First-principles data

pristine (001) facet of m-HfO₂, surface O atom (bonded to 2 Hf, and to Ta of the adsorbate; 0.2 Å above the adsorbate-free surface's top heavy atom; one of 2 alike) beside reacted TaCl5 (split into Cl4Ta (on Hf and O) and Cl (on Hf)), adsorption density 0.95 nm⁻² by HSE06 ΔSCF on r2SCAN+rVV10 geometries (remark: its lab check passed, but had no case like this; the surface is metastable, as it has a lower form; other products may be lower) -> O 1s BE (vs. E_vac of the adsorbate-free surface, one-point calibration to experiment) 536.03 eV, ΔBE(O 1s) vs. the substrate peak -0.02 eV
isolated Ti adatom at the A step of stepped Ir(111) (square microfacet) by r2SCAN+rVV10 -> minimum Ir distance at the step's foot 2.45 angstrom, q_Bader at the step foot 1.47 e, absolute Hirshfeld spin moment at the foot of the step 0.00 μ_B